ZrSiO4 [No. 141], cobalt interstitial defect / DD-RSH-CAM (remark: a lower state may be missing; this method missed its lab check) / lowest stable net charge: -2 e
ordered Ga0.875Al0.125As [No. 216], ruthenium interstitial defect, atomically ordered alloy / HSE06 (remark: a lower state may be missing; this method missed its lab check) / lowest stable net charge: 0.00 e